Computed values

Calculations on an extra O atom in amorphous Ti47N33O20 (in one cell, at the most stable site, with nearby atoms Ti 1.97, Ti 1.98, Ti 2.08, Ti 2.19 Å away, without zero-point energy) with DFT (r2SCAN) (remark: not checked against measurements; the glass itself settled at a site, which makes this unsure; a most stable site has a host atom moved to another place, and a lower one may have been missed; a learned potential made the glass) yield an E_sol (most stable site, per atom, vs. triplet O2 gas) of -5.35 eV.
With RPBE on rescaled r2SCAN geometries, we obtain for an additional F atom in a-Ta50C25N25 (single cell, lowest-energy site, Ta neighbors at 2.08, 2.14, 2.50 and 2.65 Å, no ZPE) (remark: not checked against measurements; a learned potential made the glass) a solution energy E_sol at the lowest-energy site (per atom, referenced to F2 gas) of -2.98 eV.
With DFT (r2SCAN), we obtain for an additional Br atom in a-TiSi (in one cell, at the most stable site, with nearby atoms Ti 2.53, Ti 2.56, Ti 2.56, Ti 2.62, Ti 2.70, Ti 2.71, Ti 3.23 Å away, without zero-point energy) (remark: not checked against measurements; a site's energy may be too low, if the glass itself settled; a most stable site has a host atom moved to another place, and a lower one may have been missed; a learned potential made the glass) a solution energy E_sol at the lowest-energy site (per atom, referenced to Br2 gas) of 0.24 eV.
Calculations on an additional O atom in a-TaB2 (in one cell, at the most stable site, with nearby atoms B 1.43, Ta 2.07, Ta 2.12, Ta 2.31 Å away, without zero-point energy) with PBEsol on rescaled r2SCAN geometries (remark: not checked against measurements; a learned potential made the glass) yield an E_sol (most stable site, per atom, vs. triplet O2 gas) of -2.40 eV.
Calculations on an additional C atom in a-W2N (ensemble average over cells, no zero-point contribution) with PBEsol on rescaled r2SCAN geometries (remark: not checked against measurements; the glass itself settled at a site, which makes this unsure; a most stable site has a host atom moved to another place, and a lower one may have been missed; a learned potential made the glass) yield a solution energy at the most stable site per atom, relative to diamond of -1.05 eV.
Calculations on an additional B atom in a-Ti35Si22N43 (in one cell, at the most stable site, with nearby atoms N 1.46, Ti 2.08, Ti 2.37, Ti 2.47 Å away, without zero-point energy) with DFT (r2SCAN) (remark: not checked against measurements; a most stable site has a host atom moved to another place, and a lower one may have been missed; a learned potential made the glass) yield a solution energy per solute atom at the energetically preferred site, with respect to α-rhombohedral boron of -0.21 eV.
Calculations on an additional C atom in a-Ti42Si8N50 (ensemble average over cells, no zero-point contribution) with DFT (r2SCAN) (remark: not checked against measurements; a most stable site has a host atom moved to another place, and a lower one may have been missed; a learned potential made the glass) yield a solution energy at the most stable site per atom, relative to diamond of -0.62 eV.
With RPBE on rescaled r2SCAN geometries, we obtain for an extra Ar atom in amorphous Ta4N5 (in one cell, at the most stable site, with nearby atoms Ta 2.64, N 2.76, Ta 2.95, N 2.96, N 3.03, N 3.03, Ta 3.23, Ta 3.37 Å away, without zero-point energy) (remark: not checked against measurements; a cell of the glass isn't fully settled; a most stable site has a host atom moved to another place, and a lower one may have been missed; a learned potential made the glass) a solution energy at the most stable site per atom, relative to Ar gas of 2.61 eV.